Simulation summary

With r2SCAN+rVV10, we obtain for CdTe in Pnnm, no. 58 a calculated density of 5.71 g/cm³, a ΔE vs. competing phases of 20 meV/atom and a cohesive energy (E_coh) of 2.41 eV atom⁻¹. As measured, CdTe (F-43m) has a cohesive energy of 2.2 eV per atom. As measured, CdTe (zincblende, F-43m) has a density of 5.854 g/cm³.
Calculations on ZnAl₃ in Pm3̄m, no. 221 with r2SCAN yield a calculated density of 3.87 g/cm³, a ΔE vs. competing phases of 41 meV/atom, a cohesive energy (E_coh) of 3.02 eV atom⁻¹ and a density of states at the Fermi level of 0.35 per eV per atom.
Calculations on HgZnGa₃As₃Se₂ in P1, no. 1 with r2SCAN+rVV10 yield a calculated density of 6.04 g/cm³, a ΔE vs. competing phases of 31 meV/atom and a cohesive energy (E_coh) of 3.07 eV atom⁻¹.
Calculations on NbPd in Pnma with LDA yield a calculated density of 10.64 g/cm³, a ΔE vs. competing phases of 165 meV/atom and a density of states at the Fermi level of 1.19 per eV per atom.